Computed values

At the PBEsol0 level, BaSr4N2S2 in C2/m, No. 12 shows a computed E_g^dir of 2.465 eV.
According to HSE06, ScGe2SbSe5 in Cm, No. 8 has a computed E_g^dir of 1.145 eV.
According to GW (G0W0 from r²SCAN), HfSSe in P3m1, No. 156 (at 4 GPa) has a computed E_g^dir of 1.927 eV.
At the GW (G0W0 from r²SCAN) level, MgIn2ZnF6 in Fm-3m shows a computed E_g^dir of 4.886 eV.